Y2CoIr2Rh (C2/m) / SOGGA11 / density of states within about 0.4 eV of the Fermi level: 1.004 states/eV per atom / energy of mixing from Y2Ir3Rh and Y2Co3Rh in the R-3m structure: -39.98 meV/atom
RhSn2(101) slab (I4/mcm), 6.4 Å slab / HSE (remark: doubtful: it includes the strain energy of another functional's geometry) / surface energy: 0.90 J/m²
ScRhAu2 (P4/mmm), neutral rhodium vacancy, 32 atoms per supercell / r2SCAN+SOC / density of states within about 0.4 eV of the Fermi level: 0.340 states/eV per atom
Mg2ZrO4 (I41/amd) / r²SCAN / lattice constant a: 6.105 Å / lattice constant c: 8.633 Å